Calculated properties

crystal  space group  method  bulk modulus K [GPa]
La2Pd2Pt6Sb  Amm2  r²SCAN  143